Computed values

mTASK gives a (100) slab of tetragonal BaMgIn<sub>3</sub> (space group I-4m2, #119) (film 9.5 angstroms in thickness) an electronic DOS in a window of about ±0.2 eV centered on the Fermi energy of 0.344 states/eV per atom.